YSc4GaN6 in Cmmm; DFT (PBEsol); lowest optical phonon at the zone centre (negative if imaginary): -139.0 cm⁻¹